Computed values

| Crystal | Space group | System | Functional | Energy of substitution [eV] |
|---|---|---|---|---|
| MgTi$_3$C | Pm-3m, #221 | substitutional In impurity at the Mg site, 1 in 8 | r2SCAN | -1.46 |
| hcp Al | P63/mmc | Hg substituting for Al, 1 in 48 | MACE-MPA-0 (machine-learned potential) | 0.74 |